DFT results

| crystal | case | functional | remark | adsorption energy (negative if bound) [eV] |
|---|---|---|---|---|
| pyridine adsorbed on chlorinated monoclinic HfO2(-111), with 2.3 terminal Cl and 6.9 bridging Cl per nm² | coverage 0.76 per nm², intact | RPA+rSE@PBEsol//r²SCAN+rVV10 | not checked against measurements | -0.51 |